{"formula": "Pb₃STe₂", "sg": "I4/mmm", "case": "biaxial ε∥ = -1.6%, (001) plane", "xc": "DFT-r2SCAN", "calculated direct gap Eg,dir [eV]": 0.421}
{"formula": "NaBaZrBiO₆", "sg": "P4/nmm", "case": "-0.5% [110] uniaxial strain", "xc": "DFT-r2SCAN", "calculated direct gap Eg,dir [eV]": 2.031}